DFT results

When LaPd₂Au₄ intermetallic (I4/mmm) is calculated with r²SCAN, the single-crystal elastic constant C11 is 172 GPa, the single-crystal elastic constant C12 is 131 GPa, the single-crystal elastic constant C13 is 89.7 GPa, the single-crystal elastic constant C33 is 208 GPa, the single-crystal elastic constant C44 is 28.4 GPa and the single-crystal elastic constant C66 is 53.9 GPa. When GdNb2O6 (P-1) is calculated with r²SCAN, the single-crystal elastic constant C45 is 16.2 GPa, the single-crystal elastic constant C46 is -0.9 GPa and the single-crystal elastic constant C56 is -10.2 GPa. We ran r²SCAN on NbAuBi intermetallic (I4/mmm) and found that its single-crystal elastic constant C11 is 121 GPa, its single-crystal elastic constant C12 is 106 GPa, its single-crystal elastic constant C13 is 56.2 GPa, its single-crystal elastic constant C33 is 112 GPa, its single-crystal elastic constant C44 is 28.1 GPa and its single-crystal elastic constant C66 is 68.7 GPa. When the yttrium nickel zinc germanide YNiZnGe₂ (I-4m2) is calculated with r²SCAN, the single-crystal elastic constant C11 is 190 GPa, the single-crystal elastic constant C12 is 62.2 GPa, the single-crystal elastic constant C13 is 75.4 GPa, the single-crystal elastic constant C33 is 196 GPa, the single-crystal elastic constant C44 is 59.0 GPa and the single-crystal elastic constant C66 is 49.5 GPa. We ran r²SCAN on Cu2ZnAlS4 (I-42m) and found that its single-crystal elastic constant C11 is 105 GPa, its single-crystal elastic constant C12 is 75.4 GPa, its single-crystal elastic constant C13 is 69.7 GPa, its single-crystal elastic constant C33 is 113 GPa, its single-crystal elastic constant C44 is 44.2 GPa and its single-crystal elastic constant C66 is 40.5 GPa. When the calcium yttrium scandium sulfide CaYSc₂S₄ (P2/m) is calculated with r²SCAN, the single-crystal elastic constant C46 is 25.2 GPa. When the calcium tantalum vanadium oxide Ca₂TaVO₆ (P-1) is calculated with r²SCAN+U, the single-crystal elastic constant C11 is 289 GPa, the single-crystal elastic constant C12 is 120 GPa, the single-crystal elastic constant C13 is 122 GPa, the single-crystal elastic constant C22 is 297 GPa, the single-crystal elastic constant C23 is 119 GPa and the single-crystal elastic constant C33 is 317 GPa. We ran r²SCAN+U on the barium manganese oxide BaMn₂O₃ (Immm) and found that its single-crystal elastic constant C44 is 64.6 GPa, its single-crystal elastic constant C55 is 38.0 GPa and its single-crystal elastic constant C66 is 66.6 GPa.